Computed values

otherwise clean Si(001)-(2×1) with one subsurface As atom directly below the reaction site, reaction H* + H* → H2(g) (recombinative desorption) at the two atoms of one dimer (Si-H and Si-H), 2.36 nm² supercell by transition-state theory on HSE06-D3(BJ)//r2SCAN+rVV10 (remark: r2SCAN+rVV10 missed its lab check on barriers; its electronic state is in doubt) -> decadic logarithm of the kinetic constant for passing over the barrier, k in s⁻¹, at 400 °C -5.4, decadic logarithm of the kinetic constant for passing over the barrier, k in s⁻¹, at 600 °C -1.1, decadic logarithm of the kinetic constant for passing over the barrier, k in s⁻¹, at 800 °C 1.7, decadic logarithm of the kinetic constant for passing over the barrier, k in s⁻¹, at 1000 °C 3.6
otherwise H-covered Si(001)-2×1, reaction SiHCl3(g) → SiCl3* + H* (dissociative adsorption; SiCl3 goes to the Si atom and H to the Ge atom) at the two atoms of one dimer (bare Si and bare Ge), 2.36 nm² cell by transition-state theory on r2SCAN+rVV10 (remark: this method missed its lab check on barriers) -> log10 of the rate coefficient in s⁻¹ for crossing the barrier out of the adsorbed state at 800 °C 9.1, log10 of the rate coefficient in s⁻¹ for crossing the barrier out of the adsorbed state at 1000 °C 9.5
α-cristobalite SiO2(101) with 4.9 single silanols per nm², reaction O-H* + Si2Cl6 → O-SiCl3* + SiHCl3 (first ligand exchange; SiCl3 = trichlorosilyl), 1.63 nm² cell by transition-state theory on HSE06-D3(BJ)//r2SCAN+rVV10 with a ωB97M-V cluster correction (remark: r2SCAN+rVV10 missed its lab check on barriers; a higher saddle may lie on the way) -> common logarithm of the rate coefficient in s⁻¹ for reaction from the adsorbed state at T = 300 °C -0.4, common logarithm of the rate coefficient in s⁻¹ for reaction from the adsorbed state at T = 400 °C 1.4
otherwise H-covered Si(001)-2×1, reaction AsH2C(CH3)3(g) → AsHC(CH3)3* + H* (dissociative adsorption) at the two atoms of one dimer (bare Si and bare Si), 2.36 nm² cell by transition-state theory on HSE06-D3(BJ)//r2SCAN+rVV10 with a ωB97M-V cluster correction (remark: r2SCAN+rVV10 missed its lab check on barriers) -> log10 of the rate coefficient in s⁻¹ for crossing the barrier out of the adsorbed state at 400 °C 8.0, log10 of the rate coefficient in s⁻¹ for crossing the barrier out of the adsorbed state at 600 °C 9.1, log10 of the rate coefficient in s⁻¹ for crossing the barrier out of the adsorbed state at 800 °C 9.9, log10 of the rate coefficient in s⁻¹ for crossing the barrier out of the adsorbed state at 1000 °C 10.4